## a free-standing (100) film of 6 cation layers cut from antipolar orthorhombic (Pbca) Hf0.5Zr0.5O2, indexed on a 10.0 × 5.2 × 5.1 Å cell, Hf and Zr in alternate planes, with 4 H2O taken up on each face per 27 Å² cell
r2SCAN+rVV10 results
remark: not checked against measurements
surface stress along the cell's 5.06 Å edge (positive if tensile): -2.71 N/m
surface stress perpendicular to the cell's 5.06 Å edge (positive if tensile): -2.22 N/m
magnitude of the shear surface stress along the cell's 5.06 Å edge: 0.00 N/m

## a free-standing (100) film of 6 cation layers cut from polar orthorhombic (Pca21) ZrO2, polar axis c, 1×2 cell, bare
r2SCAN+rVV10 results
remark: not checked against measurements
surface stress along the cell's 5.06 Å edge (positive if tensile): 0.78 N/m
surface stress perpendicular to the cell's 5.06 Å edge (positive if tensile): 0.80 N/m
magnitude of the shear surface stress along the cell's 5.06 Å edge: 5.51 N/m